Computed values

r2SCAN+rVV10 run on monoclinic CuLaTe2 (No. 14) finished: bulk modulus = 52 GPa
DFT (r2SCAN) run on hexagonal Al9BaRu2 (No. 191) finished: bulk modulus = 84 GPa
r2SCAN+rVV10 run on Rh2Si3Te3 (Pc) finished: bulk modulus = 86 GPa
DFT (r2SCAN) run on Ti2Al5Ge (Cmmm) finished: bulk modulus = 117 GPa
r2SCAN+rVV10 run on rhombohedral I2Mg2SnTe2 (No. 166) finished: bulk modulus = 26 GPa
DFT (r2SCAN) run on monoclinic BHf5N3 (No. 8) finished: bulk modulus = 212 GPa
r2SCAN+rVV10 run on tetragonal Al2HgS2Se4Si (No. 81) finished: bulk modulus = 37 GPa
r2SCAN+rVV10 run on monoclinic Li2Mg(CO3)2·2H2O (No. 14) finished: bulk modulus = 36 GPa
DFT (r2SCAN) run on kusachiite (Bi2CuO4) finished: bulk modulus = 61 GPa
DFT (r2SCAN) run on tetragonal S4SiZn2 (No. 121) finished: bulk modulus = 51 GPa
DFT (r2SCAN) run on hexagonal Al3Pd2Sm (No. 191) finished: bulk modulus = 121 GPa
DFT-PBEsol run on orthorhombic CsPt5SnTe2 (No. 65) finished: bulk modulus = 48 GPa
r2SCAN+U run on Ba8Cu4(AsO4)7(PO4) (Pm) finished: bulk modulus = 60 GPa
DFT (r2SCAN) run on MoPt3 (C2/m) finished: bulk modulus = 286 GPa
DFT (r2SCAN) run on KTi2NbN4 (P21/m) finished: bulk modulus = 184 GPa
DFT (r2SCAN) run on monoclinic AgO3Sb (No. 12) finished: bulk modulus = 99 GPa